Compound & Symmetry & System & Functional & Remark & Substitution energy [eV] \\
\hline
Al4BaMg8 & I4/mmm, no. 139 & Ca replacing Mg (Ca(Mg)) (10-fold site), substituted fraction x = 1/32 & r²SCAN & - & 0.3 \\
BaSe4Sn2Sr & P2/m, no. 10 & P replacing Se (P(Se)) (next to 1 Ba, 3 Sn and 2 Sr), substituted fraction x = 1/16 & LDA & doubtful: it includes the strain energy of another functional's geometry & 2.1 \\
ordered Sn0.5Si0.5O2 & Cmmm, no. 65 & S replacing O (S(O)) (3-fold site), substituted fraction x = 1/16 & LDA & doubtful: it includes the strain energy of another functional's geometry & 4.6 \\
MgPdPtZr & F-43m, no. 216 & Cu replacing Mg (Cu(Mg)), substituted fraction x = 1/8 & r²SCAN & - & 1.0 \\
BrFILa & R3m, no. 160 & Te replacing I (Te(I)), substituted fraction x = 1/7 & r2SCAN+D4 & - & 2.6 \\
Pb5Se2Sn2Te5 & Cm, no. 8 & Na replacing Pb (Na(Pb)) (site 5 of 5), substituted fraction x = 1/15 & LDA & doubtful: it includes the strain energy of another functional's geometry & -0.7 \\
alpha-boron & - & substitutional Cr (Cr(B)) (7-fold site), substituted fraction x = 1/48 & HSE06 & doubtful: it includes the strain energy of another functional's geometry & 1.9 \\
AgIn5Te8 & P-42m, no. 111 & I replacing Te (I(Te)) (next to 1 Ag and 2 In), substituted fraction x = 1/16 & HSE06 & - & 0.6 \\
ordered Ta0.4Nb0.6Ru & P2/m, no. 10 & Pb replacing Ta (Pb(Ta)), substituted fraction x = 1/6 & r²SCAN & - & 2.1 \\
ordered Hf0.125Ti0.875N & C2/m, no. 12 & Mo replacing Ti (Mo(Ti)) (site 4 of 4), substituted fraction x = 1/21 & SevenNet-0 (machine-learned potential) & - & 3.3 \\
fluorite-type platinum dialuminide & Fm-3m, no. 225 & Hg replacing Al (Hg(Al)), substituted fraction x = 1/16 & BEEF-vdW & - & 2.0 \\
Au4Ba3Cu2 & C2/m, no. 12 & Fe replacing Cu (Fe(Cu)), substituted fraction x = 1/6 & PBEsol & - & 1.6 \\
Al3As5B2 & I-4m2, no. 119 & Ge replacing B (Ge(B)), substituted fraction x = 1/10 & r²SCAN & - & 0.1 \\
I5KSn2 & Fmmm, no. 69 & Pb replacing Sn (Pb(Sn)), substituted fraction x = 1/8 & AM05 & - & -0.5 \\
Cu4GeP3Sr2 & P-4m2, no. 115 & As replacing P (As(P)) (4-fold site), substituted fraction x = 1/12 & r²SCAN & - & -0.1 \\
ferroelectric lithium niobate & R3c, no. 161 & Y replacing Nb (Y(Nb)), substituted fraction x = 1/8 & r2SCAN+rVV10 & doubtful: it includes the strain energy of another functional's geometry & 3.8 \\
stannite Cu2HgSiTe4 & - & S replacing Te (S(Te)), substituted fraction x = 1/16 & HSE06 & doubtful: it includes the strain energy of another functional's geometry & -0.3 \\
Mg2O4V & Fd-3m, no. 227 & Ta replacing Mg (Ta(Mg)), substituted fraction x = 1/8 & HSE06 & - & -0.1 \\
A15 GeMo3 & - & Zr replacing Mo (Zr(Mo)), substituted fraction x = 1/24 & HSE06 & - & -0.5 \\
AgIn2NaTe4 & I-42m, no. 121 & Hg replacing In (Hg(In)), substituted fraction x = 1/8 & SOGGA11 & doubtful: it includes the strain energy of another functional's geometry & 1.1 \\
DyPd2Sn & Fm-3m & Ga substituting for Sn, 1 in 8 & r²SCAN & doubtful: the cells may be in different spin or electronic states, so their differences needn't come from the stated change & -1.4 \\
USb2 & P4/nmm & Sn substituting for Sb (8-fold site), 1 in 16 & PBEsol & - & 0.2 \\
Al4C5Zr2 & R-3m, no. 166 & N replacing C (N(C)) (next to 5 Al), substituted fraction x = 1/15 & HSE06 & - & -3.4 \\
TaIrZn2 & F-43m & Cu substituting for Zn (next to 4 Ir and 4 Zn), 1 in 16 & r²SCAN & - & 0.6 \\
antimony selenide (Sb2Se3) & P2_1/m, no. 11 & Br replacing Se (Br(Se)) (site 3 of 3), substituted fraction x = 1/24 & rSCAN & doubtful: it includes the strain energy of another functional's geometry & -0.5 \\
Cu2O2ScSe2Y & P4mm, no. 99 & Pb replacing Y (Pb(Y)), substituted fraction x = 1/4 & HSE06 & doubtful: it includes the strain energy of another functional's geometry & 6.5 \\
Cl3H2ILa2 & P3m1, no. 156 & S replacing Cl (S(Cl)) (site 2 of 3), substituted fraction x = 1/12 & r2SCAN+D3(BJ) & - & 3.1 \\
Sc5Si3 & P63/mcm & Rh substituting for Sc (8-fold site), 1 in 20 & r²SCAN & - & 0.3 \\
PdAgZn2 & Fm-3m & Pt substituting for Pd, 1 in 8 & PET-MAD-S 1.6 (machine-learned potential) & - & -0.2 \\
F5GaSn & C2/c, no. 15 & Bi replacing Sn (Bi(Sn)), substituted fraction x = 1/4 & PBEsol & - & 1.5 \\
platinum ditelluride (PtTe2) & P-3m1, no. 164 & Ta replacing Pt (Ta(Pt)), substituted fraction x = 1/9 & HSE06 & doubtful: it relaxed to a cell whose proportions differ from the given one's by over 8% & 1.3 \\
CaCoGe2Ni & I-4m2, no. 119 & Fe replacing Co (Fe(Co)), substituted fraction x = 1/5 & HSE06 & doubtful & 0.2 \\